Calculated properties

PdPtGe in P3m1, (11-20) surface, 6.1 Å film by r²SCAN => ⟨d_NN⟩ 2.453 Å, distance between the top and bottom atomic planes of the slab 4.152 Å, minimum distance between any two atoms 2.427 Å
CaIr2In7(100) in I4/mmm, 6.8 Å film by r²SCAN => ⟨d_NN⟩ 2.814 Å, distance between the top and bottom atomic planes of the slab 5.173 Å, minimum distance between any two atoms 2.618 Å
HfVGa(100) in P4/nmm, 7.4 Å film by r²SCAN => ⟨d_NN⟩ 2.598 Å, distance between the top and bottom atomic planes of the slab 5.803 Å, minimum distance between any two atoms 2.491 Å
Pd2ZnIn(110) in Fm-3m, 11.1 Å film by r²SCAN => ⟨d_NN⟩ 2.682 Å, distance between the top and bottom atomic planes of the slab 9.412 Å, minimum distance between any two atoms 2.620 Å
DyOF in R-3m, (0001) surface, 12.6 Å film by GGA-PBEsol => ⟨d_NN⟩ 2.299 Å, distance between the top and bottom atomic planes of the slab 10.86 Å, minimum distance between any two atoms 2.250 Å
Sc3RuPt2(10-10) in P-3m1, 7.9 Å film by r²SCAN => ⟨d_NN⟩ 2.679 Å, distance between the top and bottom atomic planes of the slab 6.532 Å, minimum distance between any two atoms 2.604 Å
TiVSn(001) in I4/mmm, 14.3 Å film by r²SCAN => ⟨d_NN⟩ 2.726 Å, distance between the top and bottom atomic planes of the slab 11.44 Å, minimum distance between any two atoms 2.720 Å
Co4PtNi3(11-20) in R3m, 6.3 Å film by GGA-PBEsol => ⟨d_NN⟩ 2.360 Å, distance between the top and bottom atomic planes of the slab 5.482 Å, minimum distance between any two atoms 2.298 Å
LaPt in Fm-3m, (110) surface, 12.6 Å film by r²SCAN => ⟨d_NN⟩ 2.906 Å, distance between the top and bottom atomic planes of the slab 10.64 Å, minimum distance between any two atoms 2.854 Å
Co3NiCu3(100) in I4mm, 3.7 Å film by GGA-PBEsol => ⟨d_NN⟩ 2.348 Å, distance between the top and bottom atomic planes of the slab 2.521 Å, minimum distance between any two atoms 2.118 Å
La2FePdO6(11-20) in R-3, 8.5 Å film by r²SCAN (remark: not the ground state) => ⟨d_NN⟩ 2.005 Å, distance between the top and bottom atomic planes of the slab 7.813 Å, minimum distance between any two atoms 1.766 Å
MgSc5N6(010) in C2/m, 14.2 Å film by r²SCAN => ⟨d_NN⟩ 2.175 Å, distance between the top and bottom atomic planes of the slab 12.66 Å, minimum distance between any two atoms 2.082 Å
ScZr2Ni2(100) in P4/mbm, 10.9 Å film by r²SCAN => ⟨d_NN⟩ 2.583 Å, distance between the top and bottom atomic planes of the slab 8.976 Å, minimum distance between any two atoms 2.511 Å
Ta3Mo(010) in Immm, 4.6 Å film by r²SCAN => ⟨d_NN⟩ 2.665 Å, distance between the top and bottom atomic planes of the slab 2.233 Å, minimum distance between any two atoms 2.585 Å
Ni2AgIn2 in P3m1, (11-20) surface, 8.6 Å film by r²SCAN => ⟨d_NN⟩ 2.568 Å, distance between the top and bottom atomic planes of the slab 6.878 Å, minimum distance between any two atoms 2.506 Å
Bi2Sb4SeTe8 in Cm, nanosheet, 2 layers by HSE06+D3 => ⟨d_NN⟩ 2.970 Å, out-of-plane distance between the outermost atoms 17.80 Å, average spacing between neighboring layers 10.34 Å
ZrTiNbN3 in I4mm, (110) surface, 6.6 Å film by r²SCAN => ⟨d_NN⟩ 2.106 Å, distance between the top and bottom atomic planes of the slab 4.676 Å, minimum distance between any two atoms 1.992 Å
U2Cu4As5(101) in I4/mmm, 3.9 Å film by GGA-PBEsol => ⟨d_NN⟩ 2.485 Å, distance between the top and bottom atomic planes of the slab 3.509 Å, minimum distance between any two atoms 2.339 Å
ScHf2Zn9, thin film exposing the (100) face, about 8 Å thick (on the ordered crystal's own axes), with Ga for the outermost Zn by GGA-PBEsol => ⟨d_NN⟩ 2.578 Å, out-of-plane distance between the outermost atoms 7.046 Å, nearest-neighbour distance from a substitution site to the rest of the slab 2.417 Å
KN3 in R-3m, (11-20) surface, 10.3 Å film by HSE => ⟨d_NN⟩ 1.579 Å, distance between the top and bottom atomic planes of the slab 8.251 Å, minimum distance between any two atoms 1.173 Å
YAu, thin film exposing the (100) face, about 11 Å thick, with Co for the outermost Au by GGA-PBEsol => ⟨d_NN⟩ 2.795 Å, out-of-plane distance between the outermost atoms 8.975 Å, nearest-neighbour distance from a substitution site to the rest of the slab 2.510 Å
FePt3Ga in C2/c, (100) surface, 8.7 Å film by r²SCAN => ⟨d_NN⟩ 2.549 Å, distance between the top and bottom atomic planes of the slab 6.795 Å, minimum distance between any two atoms 2.498 Å
MoSeTe in P63mc, nanosheet, 4 layers by rev-vdW-DF2 => ⟨d_NN⟩ 2.610 Å, out-of-plane distance between the outermost atoms 23.77 Å, average spacing between neighboring layers 6.759 Å
CrPd4, thin film exposing the (001) face, about 8 Å thick, with Ta for the outermost Cr by GGA-PBEsol => ⟨d_NN⟩ 2.616 Å, out-of-plane distance between the outermost atoms 5.978 Å, nearest-neighbour distance from a substitution site to the rest of the slab 2.584 Å